a-HfO2 functionalized with OH at 6.7 groups/nm², O atom (bonded to H and C; donating an H bond to O) of intact adsorbed EtCOOH, 0.84 nm⁻² coverage | r2SCAN+rVV10 (remark: one small patch, and a learned potential made the glass) | interatomic distance between bonded O and H atoms 1.03 angstrom | interatomic distance between bonded O and C atoms 1.31 angstrom | H···O distance as donor D in D–H···O 1.57 angstrom | perpendicular height above the outermost heavy atom of the adsorbate-free substrate -1.2 angstrom
(0001)-oriented α-Al2O3 with its surface hydroxylated to 15.3 bridging OH per nm², surface O atom (bonded to H and 2 Al, and to Hf of the adsorbate; donating an H bond to O; level with the adsorbate-free surface's top heavy atom) beside the adsorbed product of the step O-Hf(NEtMe)3* + H2O → O-Hf(NEtMe)2(OH)* + HNEtMe (earlier: Hf(NEtMe)4 binds at O-H and loses NEtMe as HNEtMe), 0.73 nm⁻² coverage | r2SCAN+rVV10 (remark: the product may have lower forms) | interatomic distance between bonded O and H atoms 0.98 angstrom | smallest bonded O–Al distance 1.88 angstrom | longest O–Al bond length 1.98 angstrom | oxygen–hafnium bond distance to the adsorbate 2.30 angstrom | H···O distance as donor D in D–H···O 1.81 angstrom